Q: What does ωB97M-V/SMD//B3LYP-D4 with no outer waters give for aqueous [Ge(C2H3NO2)(OH)3]⁻ (trigonal bipyramidal, singlet, ligand bound by 1 O on N and 1 carbonyl O; ligand, in any protonation state: acetohydroxamate)?
A: The Ge charge in Knizia's intrinsic atomic orbital scheme is 1.67 e, the intrinsic atomic orbital charge on the acetohydroxamate ligand is -1.14 e, the ⟨q_IAO⟩ of the OH ligands is -0.51 e and the IAO charge on the most positive H is 0.402 e.

Task: estimate the ωB97M-V/SMD//B3LYP-D4 with no outer waters result for [Ge(C9H6NO)(OH)4]⁻ in aqueous solution (octahedral, singlet, ligand bound by 1 phenolic O and 1 ring N; ligand, in any protonation state: 8-hydroxyquinolinate).
Answer: Ge charge in Knizia's intrinsic atomic orbital scheme 1.64 e, intrinsic atomic orbital charge on the 8-hydroxyquinolinate ligand -0.39 e, ⟨q_IAO⟩ of the OH ligands -0.56 e and IAO charge on the most positive H 0.384 e